DFT results

With r2SCAN+rVV10, we obtain for MoWSe2S2 (space group P-6m2) a crystal density of 7.10 g/cm3, an energy above the convex hull of competing phases of 20 meV per atom and a crystal binding energy relative to isolated atoms of 5.14 eV per atom.
With r2SCAN+rVV10, we obtain for the In2MgSiP4 (010) surface (space group Pc) a specific surface energy of 0.76 J/m^2.
With r2SCAN0, we obtain for VCa16Cs15I16Br32 (space group Cm) a crystal density of 3.84 g/cm3.
With r2SCAN, we obtain for the (21-31) surface of Ta4Fe2Al (space group P6/mmm) a specific surface energy of 2.75 J/m^2.
With SCAN, we obtain for Nb3Na2O6 (space group P63/mcm) a net magnetization of 0.00 μB per atom.
Calculations on the Au7Ni (111) surface (space group Fm-3m) with r2SCAN yield an adsorption energy of intact H2 (r²SCAN) of -0.50 eV.
With r2SCAN, we obtain for the (110) surface of NiCuZnAl (space group F-43m) an adsorption energy of intact H2 (r²SCAN) of -0.14 eV.
Calculations on CsNi12Be8CdAs4 (space group Pmmm) with r2SCAN yield a crystal density of 6.43 g/cm3, an energy above the convex hull of competing phases of 68 meV per atom, a crystal binding energy relative to isolated atoms of 4.19 eV per atom and a total DOS at the Fermi energy of 0.43 per eV per atom.
With r2SCAN, we obtain for FeNbLiSi (space group F-43m) a bulk modulus B of 186 GPa.
With r2SCAN+rVV10, we obtain for the (012) surface of AgAuTe4 (space group P2/c) a specific surface energy of 0.47 J/m^2.
With a learned potential, on slabs that it relaxed and DFT didn't, we obtain for Nb2O5 (space group Pmmn) an average surface energy of the equilibrium crystal shape from slabs relaxed with a machine-learned potential rather than DFT of 0.91 J/m^2, an area fraction of the dominant facet family in the Wulff shape (MLIP-relaxed slabs, no DFT relaxation) of 27 %, an equilibrium morphology flatness from MLFF-optimised slabs without DFT re-optimisation of 1.11, a Wulff shape elongation (MLIP-relaxed slabs, no DFT relaxation) of 1.29 and an equilibrium morphology sphericity (slabs optimised by ML potential, not by DFT) of 0.91.
Calculations on Mo15TiMg8O32 (space group C2/m) with r2SCAN+U yield a net magnetization of 0.04 μB per atom.